Within PBEsol at r2SCAN's lattice, the vacancy-nitrogen pair (Va_Mg–N_O) in MgO (magnesium oxide) (defect charge +1, Cs point symmetry) is found to have a length of the defect's N-O bond of 1.318 Å.
Within HSE06 at r2SCAN's lattice, the scandium-nitrogen pair (Sc_Hf–N_O) in ordered Hf₀.₅Zr₀.₅O₂ [Pc, monoclinic] (C1-symmetry defect of charge 0 at a 3-fold coordinated oxygen site, polar orthorhombic structure with alternating (001) layers of hafnium and zirconium) is found to have a length of the defect's N-O bond of 1.487 Å.